Relaxed structures from a DFT study of AlH2(N(CH3)2) adsorbed on Al-terminated NiAl(100)

They can include metastable forms and reference structures, such as a clean host or a free molecule. Learned potentials proposed many of the starting structures, and made any amorphous part.

A slab (Al49C2H8NNi36), relaxed in rev-vdW-DF2 with the first 48 atoms held:
96
Lattice="10.3862 0 0 -3.9947 9.5872 0 0 0 27.5" pbc="T T F"
Al 1.997 0.4 6
Al 5.992 1.198 6
Al -0.399 1.997 6
Al 3.595 2.796 6
Al 7.59 3.595 6
Al 1.198 4.394 6
Al 5.193 5.193 6
Al -1.198 5.992 6
Al 2.796 6.791 6
Al 6.791 7.59 6
Al 0.399 8.389 6
Al 4.394 9.188 6
Ni 0 0 7.44
Ni 3.995 0.799 7.44
Ni 7.989 1.598 7.44
Ni 1.598 2.397 7.44
Ni 5.593 3.196 7.44
Ni -0.799 3.995 7.44
Ni 3.196 4.794 7.44
Ni 7.19 5.593 7.44
Ni 0.799 6.392 7.44
Ni 4.794 7.19 7.44
Ni -1.598 7.989 7.44
Ni 2.397 8.788 7.44
Al 1.997 0.4 8.881
Al 5.992 1.198 8.881
Al -0.399 1.997 8.881
Al 3.595 2.796 8.881
Al 7.59 3.595 8.881
Al 1.198 4.394 8.881
Al 5.193 5.193 8.881
Al -1.198 5.992 8.881
Al 2.796 6.791 8.881
Al 6.791 7.59 8.881
Al 0.399 8.389 8.881
Al 4.394 9.188 8.881
Ni 0 0 10.321
Ni 3.995 0.799 10.321
Ni 7.989 1.598 10.321
Ni 1.598 2.397 10.321
Ni 5.593 3.196 10.321
Ni -0.799 3.995 10.321
Ni 3.196 4.794 10.321
Ni 7.19 5.593 10.321
Ni 0.799 6.392 10.321
Ni 4.794 7.19 10.321
Ni -1.598 7.989 10.321
Ni 2.397 8.788 10.321
Al 5.984 1.185 11.74
Al -0.401 2.024 11.747
Al 4.381 9.174 11.737
Al 1.998 0.383 11.764
Al 3.59 2.801 11.753
Al 7.606 3.616 11.757
Al 1.19 4.418 11.787
Al 5.208 5.196 11.765
Al -1.186 5.999 11.808
Al 2.774 6.782 11.802
Al 6.81 7.579 11.767
Al 0.393 8.366 11.788
Ni 7.984 1.581 13.14
Ni 10.345 0.018 13.15
Ni 3.988 0.813 13.22
Ni 1.599 2.382 13.197
Ni 5.606 3.182 13.154
Ni 4.814 7.187 13.188
Ni 2.388 8.786 13.241
Ni -0.807 4.032 13.321
Ni 3.211 4.791 13.258
Ni 7.209 5.598 13.323
Ni -1.596 7.974 13.338
Ni 0.796 6.393 13.466
Al 1.941 0.436 14.596
Al 6.023 1.219 14.579
Al -0.431 1.967 14.568
Al 3.639 2.775 14.596
Al 7.564 3.525 14.575
Al 1.247 4.282 14.618
Al 5.209 5.154 14.616
Al 6.732 7.651 14.589
Al 0.399 8.507 14.628
Al 4.387 9.215 14.59
Al 2.962 6.826 14.702
Al -1.268 5.983 14.757
H 1.296 4.595 16.285
Al 1.037 6.435 16.293
H 0.566 8.232 16.293
N -0.88 6.05 16.739
H -0.632 3.938 16.991
H -1.461 8.095 17.006
H 8.183 4.583 17.536
C -1.119 4.789 17.482
H -2.661 6.893 17.55
C -1.581 7.119 17.492
H -0.73 4.873 18.512
H -1.184 7.184 18.52

A slab (Al49C2H8NNi36), relaxed in rev-vdW-DF2 with the first 48 atoms held:
96
Lattice="10.3862 0 0 -3.9947 9.5872 0 0 0 27.5" pbc="T T F"
Al 1.997 0.4 6
Al 5.992 1.198 6
Al -0.399 1.997 6
Al 3.595 2.796 6
Al 7.59 3.595 6
Al 1.198 4.394 6
Al 5.193 5.193 6
Al -1.198 5.992 6
Al 2.796 6.791 6
Al 6.791 7.59 6
Al 0.399 8.389 6
Al 4.394 9.188 6
Ni 0 0 7.44
Ni 3.995 0.799 7.44
Ni 7.989 1.598 7.44
Ni 1.598 2.397 7.44
Ni 5.593 3.196 7.44
Ni -0.799 3.995 7.44
Ni 3.196 4.794 7.44
Ni 7.19 5.593 7.44
Ni 0.799 6.392 7.44
Ni 4.794 7.19 7.44
Ni -1.598 7.989 7.44
Ni 2.397 8.788 7.44
Al 1.997 0.4 8.881
Al 5.992 1.198 8.881
Al -0.399 1.997 8.881
Al 3.595 2.796 8.881
Al 7.59 3.595 8.881
Al 1.198 4.394 8.881
Al 5.193 5.193 8.881
Al -1.198 5.992 8.881
Al 2.796 6.791 8.881
Al 6.791 7.59 8.881
Al 0.399 8.389 8.881
Al 4.394 9.188 8.881
Ni 0 0 10.321
Ni 3.995 0.799 10.321
Ni 7.989 1.598 10.321
Ni 1.598 2.397 10.321
Ni 5.593 3.196 10.321
Ni -0.799 3.995 10.321
Ni 3.196 4.794 10.321
Ni 7.19 5.593 10.321
Ni 0.799 6.392 10.321
Ni 4.794 7.19 10.321
Ni -1.598 7.989 10.321
Ni 2.397 8.788 10.321
Al 1.99 0.417 11.78
Al 5.967 1.183 11.765
Al -0.391 1.992 11.785
Al 3.587 2.769 11.768
Al 7.599 3.613 11.756
Al 1.212 4.357 11.767
Al 5.204 5.202 11.754
Al -1.196 6.004 11.768
Al 2.809 6.791 11.76
Al 6.771 7.607 11.759
Al 0.392 8.391 11.774
Al 4.404 9.197 11.783
Ni 7.94 1.646 13.2
Ni 5.607 3.196 13.182
Ni -0.784 4.024 13.246
Ni 3.23 4.78 13.176
Ni 7.218 5.633 13.222
Ni 0.814 6.352 13.169
Ni -1.65 8.024 13.196
Ni 2.395 8.765 13.233
Ni 3.952 0.742 13.34
Ni 1.603 2.356 13.349
Ni 4.781 7.194 13.286
Ni -3.952 9.583 13.355
Al 5.983 1.194 14.587
Al -0.467 2.027 14.587
Al 3.641 2.829 14.579
Al 7.576 3.645 14.607
Al 1.241 4.399 14.617
Al 5.204 5.164 14.592
Al 2.787 6.752 14.621
Al 6.763 7.542 14.626
Al 0.414 8.279 14.624
Al 4.361 9.23 14.598
Al -1.143 6.001 14.665
Al 2.015 0.396 14.763
H 7.008 7.477 16.309
N 2.103 0.059 16.727
Al -1.638 7.654 16.729
H 4.194 0.415 16.984
H 6.375 9.572 17.007
H 3.147 1.789 17.44
C 0.874 0.419 17.48
C 3.237 0.687 17.451
H 0.752 1.518 17.511
H -1.558 7.291 18.289
H 0.941 0.047 18.517
H 3.247 0.347 18.501

A slab (Al49C2H8NNi36), relaxed in rev-vdW-DF2 with the first 48 atoms held:
96
Lattice="10.3862 0 0 -3.9947 9.5872 0 0 0 27.5" pbc="T T F"
Al 1.997 0.4 6
Al 5.992 1.198 6
Al -0.399 1.997 6
Al 3.595 2.796 6
Al 7.59 3.595 6
Al 1.198 4.394 6
Al 5.193 5.193 6
Al -1.198 5.992 6
Al 2.796 6.791 6
Al 6.791 7.59 6
Al 0.399 8.389 6
Al 4.394 9.188 6
Ni 0 0 7.44
Ni 3.995 0.799 7.44
Ni 7.989 1.598 7.44
Ni 1.598 2.397 7.44
Ni 5.593 3.196 7.44
Ni -0.799 3.995 7.44
Ni 3.196 4.794 7.44
Ni 7.19 5.593 7.44
Ni 0.799 6.392 7.44
Ni 4.794 7.19 7.44
Ni -1.598 7.989 7.44
Ni 2.397 8.788 7.44
Al 1.997 0.4 8.881
Al 5.992 1.198 8.881
Al -0.399 1.997 8.881
Al 3.595 2.796 8.881
Al 7.59 3.595 8.881
Al 1.198 4.394 8.881
Al 5.193 5.193 8.881
Al -1.198 5.992 8.881
Al 2.796 6.791 8.881
Al 6.791 7.59 8.881
Al 0.399 8.389 8.881
Al 4.394 9.188 8.881
Ni 0 0 10.321
Ni 3.995 0.799 10.321
Ni 7.989 1.598 10.321
Ni 1.598 2.397 10.321
Ni 5.593 3.196 10.321
Ni -0.799 3.995 10.321
Ni 3.196 4.794 10.321
Ni 7.19 5.593 10.321
Ni 0.799 6.392 10.321
Ni 4.794 7.19 10.321
Ni -1.598 7.989 10.321
Ni 2.397 8.788 10.321
Al 5.987 1.193 11.742
Al 4.403 9.18 11.737
Al 2.001 0.386 11.779
Al -0.396 2.024 11.764
Al 3.594 2.797 11.763
Al 7.604 3.619 11.774
Al 1.188 4.382 11.76
Al 5.212 5.196 11.787
Al -1.226 5.994 11.79
Al 2.789 6.784 11.768
Al 6.803 7.582 11.788
Al 0.386 8.382 11.773
Ni 2.415 8.787 13.15
Ni 10.351 0.03 13.182
Ni 4.006 0.8 13.238
Ni 7.984 1.585 13.165
Ni 5.613 3.156 13.186
Ni 3.179 4.819 13.234
Ni 0.762 6.347 13.198
Ni 4.775 7.19 13.245
Ni 1.615 2.394 13.267
Ni -0.797 4.053 13.353
Ni 7.203 5.609 13.385
Ni -1.548 7.966 13.359
Al 1.985 0.409 14.605
Al 6.019 1.169 14.612
Al -0.425 1.984 14.584
Al 3.644 2.797 14.596
Al 7.562 3.531 14.587
Al 1.252 4.369 14.617
Al 5.162 5.162 14.626
Al 6.742 7.659 14.594
Al 0.508 8.406 14.629
Al 4.374 9.207 14.598
Al 2.789 6.848 14.664
Al -1.202 6.019 14.768
H 1.308 4.594 16.302
N -0.849 6.096 16.73
Al 1.145 6.334 16.728
H -0.782 3.976 17.006
H -1.198 8.19 16.996
H 8.075 4.749 17.517
C -1.213 4.867 17.482
H -2.571 7.145 17.455
C -1.469 7.231 17.461
H 1.514 6.395 18.287
H -0.835 4.93 18.517
H -1.124 7.237 18.509

A slab (Al49C2H8NNi36), relaxed in rev-vdW-DF2 with the first 48 atoms held:
96
Lattice="10.3862 0 0 -3.9947 9.5872 0 0 0 27.5" pbc="T T F"
Al 1.997 0.4 6
Al 5.992 1.198 6
Al -0.399 1.997 6
Al 3.595 2.796 6
Al 7.59 3.595 6
Al 1.198 4.394 6
Al 5.193 5.193 6
Al -1.198 5.992 6
Al 2.796 6.791 6
Al 6.791 7.59 6
Al 0.399 8.389 6
Al 4.394 9.188 6
Ni 0 0 7.44
Ni 3.995 0.799 7.44
Ni 7.989 1.598 7.44
Ni 1.598 2.397 7.44
Ni 5.593 3.196 7.44
Ni -0.799 3.995 7.44
Ni 3.196 4.794 7.44
Ni 7.19 5.593 7.44
Ni 0.799 6.392 7.44
Ni 4.794 7.19 7.44
Ni -1.598 7.989 7.44
Ni 2.397 8.788 7.44
Al 1.997 0.4 8.881
Al 5.992 1.198 8.881
Al -0.399 1.997 8.881
Al 3.595 2.796 8.881
Al 7.59 3.595 8.881
Al 1.198 4.394 8.881
Al 5.193 5.193 8.881
Al -1.198 5.992 8.881
Al 2.796 6.791 8.881
Al 6.791 7.59 8.881
Al 0.399 8.389 8.881
Al 4.394 9.188 8.881
Ni 0 0 10.321
Ni 3.995 0.799 10.321
Ni 7.989 1.598 10.321
Ni 1.598 2.397 10.321
Ni 5.593 3.196 10.321
Ni -0.799 3.995 10.321
Ni 3.196 4.794 10.321
Ni 7.19 5.593 10.321
Ni 0.799 6.392 10.321
Ni 4.794 7.19 10.321
Ni -1.598 7.989 10.321
Ni 2.397 8.788 10.321
Al 2.018 0.403 11.749
Al -1.202 5.987 11.747
Al 5.991 1.194 11.782
Al -0.424 1.982 11.762
Al 3.595 2.801 11.752
Al 7.594 3.578 11.787
Al 1.213 4.402 11.765
Al 5.186 5.191 11.767
Al 2.799 6.832 11.79
Al 6.778 7.574 11.759
Al 0.42 8.408 11.772
Al 4.379 9.174 11.793
Ni 1.559 2.381 13.177
Ni 5.608 3.186 13.244
Ni -0.77 3.997 13.217
Ni 7.173 5.569 13.222
Ni 0.779 6.404 13.191
Ni -1.594 7.988 13.161
Ni -3.958 9.553 13.186
Ni 4.025 0.807 13.308
Ni 7.935 1.574 13.321
Ni 3.207 4.874 13.274
Ni 4.815 7.128 13.334
Ni 2.366 8.886 13.38
Al 3.519 2.834 14.488
Al 1.994 0.391 14.586
Al -0.382 1.967 14.592
Al 1.192 4.401 14.611
Al -1.199 6.01 14.59
Al 2.745 6.837 14.63
Al 6.849 7.575 14.607
Al 0.347 8.358 14.618
Al 4.461 9.164 14.594
Al 7.717 3.63 14.666
Al 5.225 5.125 14.685
Al 5.945 1.294 14.795
H 5.211 4.759 16.373
N 5.886 1.654 16.776
Al 6.492 3.566 16.866
H 3.786 1.988 16.987
H 7.926 1.105 17.099
H 4.32 0.354 17.46
C 6.93 0.901 17.524
C 4.599 1.423 17.473
H 2.745 9.401 17.465
H 6.573 3.9 18.43
H 4.672 1.761 18.521
H 6.936 1.2 18.586

A slab (Al49C2H8NNi36), relaxed in rev-vdW-DF2 with the first 48 atoms held:
96
Lattice="10.3862 0 0 -3.9947 9.5872 0 0 0 27.5" pbc="T T F"
Al 1.997 0.4 6
Al 5.992 1.198 6
Al -0.399 1.997 6
Al 3.595 2.796 6
Al 7.59 3.595 6
Al 1.198 4.394 6
Al 5.193 5.193 6
Al -1.198 5.992 6
Al 2.796 6.791 6
Al 6.791 7.59 6
Al 0.399 8.389 6
Al 4.394 9.188 6
Ni 0 0 7.44
Ni 3.995 0.799 7.44
Ni 7.989 1.598 7.44
Ni 1.598 2.397 7.44
Ni 5.593 3.196 7.44
Ni -0.799 3.995 7.44
Ni 3.196 4.794 7.44
Ni 7.19 5.593 7.44
Ni 0.799 6.392 7.44
Ni 4.794 7.19 7.44
Ni -1.598 7.989 7.44
Ni 2.397 8.788 7.44
Al 1.997 0.4 8.881
Al 5.992 1.198 8.881
Al -0.399 1.997 8.881
Al 3.595 2.796 8.881
Al 7.59 3.595 8.881
Al 1.198 4.394 8.881
Al 5.193 5.193 8.881
Al -1.198 5.992 8.881
Al 2.796 6.791 8.881
Al 6.791 7.59 8.881
Al 0.399 8.389 8.881
Al 4.394 9.188 8.881
Ni 0 0 10.321
Ni 3.995 0.799 10.321
Ni 7.989 1.598 10.321
Ni 1.598 2.397 10.321
Ni 5.593 3.196 10.321
Ni -0.799 3.995 10.321
Ni 3.196 4.794 10.321
Ni 7.19 5.593 10.321
Ni 0.799 6.392 10.321
Ni 4.794 7.19 10.321
Ni -1.598 7.989 10.321
Ni 2.397 8.788 10.321
Al 1.989 0.405 11.745
Al 0.408 8.383 11.745
Al 5.997 1.196 11.766
Al -0.4 1.995 11.779
Al 3.592 2.8 11.767
Al 7.615 3.598 11.758
Al 1.2 4.394 11.784
Al 5.186 5.217 11.758
Al -1.202 5.979 11.764
Al 2.795 6.788 11.779
Al 6.78 7.581 11.764
Al 4.394 9.189 11.784
Ni 3.989 0.79 13.149
Ni 5.625 3.246 13.165
Ni 0.767 6.414 13.224
Ni -1.596 7.992 13.16
Ni -3.961 9.566 13.224
Ni 7.954 1.611 13.266
Ni 1.598 2.386 13.265
Ni -0.774 3.988 13.312
Ni 3.223 4.764 13.268
Ni 7.176 5.571 13.265
Ni 4.778 7.211 13.312
Ni 2.387 8.782 13.264
Al 2.032 0.373 14.605
Al 5.923 1.185 14.631
Al -0.389 1.952 14.614
Al 3.611 2.726 14.638
Al 7.616 3.588 14.626
Al 1.226 4.411 14.632
Al 5.177 5.215 14.628
Al -1.212 6.031 14.601
Al 2.751 6.782 14.614
Al 6.832 7.592 14.601
Al 0.362 8.411 14.605
Al 4.4 9.22 14.631
H 7.269 3.539 16.286
H 5.265 4.873 16.288
Al 5.523 3.087 16.56
H 4.201 1.137 18.169
N 5.411 2.856 18.337
H 6.61 4.526 18.81
C 4.667 1.768 18.942
C 6.053 3.719 19.309
H 5.322 1.119 19.558
H 3.86 2.144 19.602
H 6.768 3.157 19.942
H 5.314 4.189 19.988
